Calculated properties

CaRh2GaSi in I4mm, Sn substituting for Ga, 1 in 5; r2SCAN meta-GGA; substitution energy 0.5 eV
Ga3InN2As2 in Pm, tin substitutional on arsenic (next to 3 Ga and 1 In), 1 in 8; HSE06 hybrid DFT (remark: doubtful: it includes the strain energy of another functional's geometry); substitution energy 2.2 eV
alpha-quartz germanium oxide, iron substitutional on germanium, 1 in 9; SCAN (remark: doubtful: it includes the strain energy of another functional's geometry); substitution energy 2.1 eV
TiPtSi2 in Pmn21, Ga substituting for Si (next to 4 Pt, 3 Si and 3 Ti), 1 in 16; r²SCAN+D3(BJ)-ATM (remark: doubtful: it includes the strain energy of another functional's geometry); substitution energy -0.3 eV
In6P2As3Sb in C2, germanium substitutional on phosphorus (site 1 of 2), 1 in 6; HSE06 hybrid DFT (remark: doubtful: it includes the strain energy of another functional's geometry); substitution energy 1.5 eV
Mo4NiCuAl10 in Pmmm, Sn substituting for Al (next to 6 Al, 2 Cu and 4 Mo), 1 in 20; r²SCAN+rVV10 (remark: doubtful: it includes the strain energy of another functional's geometry); substitution energy 0.9 eV
Zn7Ru9Sb8 in Fm-3m, indium substitutional on zinc (8-fold site), 1 in 7; HSE06 hybrid DFT; substitution energy 0.9 eV
TaNb2VO8 in P2/m, scandium substitutional on niobium, 1 in 4; DFT (PBEsol) (remark: doubtful: the cell isn't fully relaxed); substitution energy -3.0 eV
Sc2HfP2 in P4/mbm, Cl substituting for P, 1 in 16; SevenNet-0 (machine-learned potential); substitution energy 0.8 eV
NiPt7Si8 in Pm, iron substitutional on platinum (site 7 of 7), 1 in 14; PET-OMat-S (machine-learned potential); substitution energy 0.4 eV
Al2Ga3In3P8 in P222, boron substitutional on aluminum, 1 in 4; SevenNet-l3i5+D3(BJ) (machine-learned potential); substitution energy 1.7 eV
hexagonal close-packed ruthenium metal, substitutional magnesium impurity, 1 in 36; DFT (PBEsol); substitution energy 0.9 eV
Mg2Hg3Zn2Te7 in P1, Ga substituting for Zn (site 1 of 2), 1 in 4; SevenNet-l3i5 (machine-learned potential); substitution energy 0.4 eV
Sn2ZnBa in C2/c, copper substitutional on zinc, 1 in 8; PET-OMat-S (machine-learned potential); substitution energy 0.0 eV
Mg4Pt5Al in P4/mmm, In substituting for Al, 1 in 4; r2SCAN meta-GGA; substitution energy 1.8 eV
PdMoTi2 in P4/mmm, hafnium substitutional on molybdenum, 1 in 8; SevenNet-0 (machine-learned potential); substitution energy 1.2 eV
Ni2SrGe in P6_3/mmc, palladium substitutional on nickel, 1 in 16; MACE-MPA-0 (machine-learned potential); substitution energy -0.5 eV
PdLi2TeO6 in R3, arsenic substitutional on tellurium, 1 in 4; DFT (PBEsol); substitution energy 0.4 eV
BaTiO3 (barium titanium oxide) in C222_1, bromine substitutional on oxygen (site 5 of 5), 1 in 18; r²SCAN+D3(BJ)-ATM; substitution energy 4.4 eV
scrutinyite-type stannic oxide, cadmium substitutional on tin, 1 in 8; r²SCAN+D3(BJ)-ATM (remark: doubtful: it includes the strain energy of another functional's geometry); substitution energy 5.9 eV
IrBaGe in P2_13, cesium substitutional on barium, 1 in 8; HSE06 hybrid DFT; substitution energy 2.3 eV
Cu3AsS4 in P-43m, zinc substitutional on arsenic, 1 in 8; SCAN+rVV10 (remark: doubtful: it includes the strain energy of another functional's geometry); substitution energy -1.1 eV
PtV7 in Im-3m, iron substitutional on platinum, 1 in 4; MACE-MPA-0 (machine-learned potential); substitution energy 0.7 eV
double perovskite HfLa2MgO6, nitrogen substitutional on oxygen (site 1 of 3), 1 in 24; optB86b-vdW (remark: doubtful: it includes the strain energy of another functional's geometry); substitution energy 5.6 eV
B2 AlIr, manganese substitutional on iridium, 1 in 16; revTPSS (remark: doubtful: it includes the strain energy of another functional's geometry); substitution energy 0.7 eV
Mg2Ga in P63/mmc, Ca substituting for Mg, 1 in 36; r²SCAN+D3(BJ)-ATM; substitution energy -1.1 eV
UOTe in P4/nmm, N substituting for O, 1 in 8; MACE-MPA-0 (machine-learned potential); substitution energy 2.6 eV
Ruddlesden-Popper ZrBa2O4 in I4/mmm, tantalum substitutional on barium, 1 in 10; HSE06 hybrid DFT (remark: doubtful: it includes the strain energy of another functional's geometry); substitution energy 6.6 eV
Bi3SbS2Te4 in Pm, phosphorus substitutional on antimony, 1 in 4; PET-MAD-S 1.6+D3(BJ) (machine-learned potential); substitution energy 0.8 eV
Zn2BaGeSi in I4mm, strontium substitutional on barium, 1 in 5; rVV10; substitution energy 0.2 eV
MgO2 in Pa-3, B substituting for O, 1 in 32; BLYP (remark: doubtful: it includes the strain energy of another functional's geometry); substitution energy 2.7 eV
B3As2Sb in I-4m2, germanium substitutional on arsenic, 1 in 10; SevenNet-0 (machine-learned potential); substitution energy 0.9 eV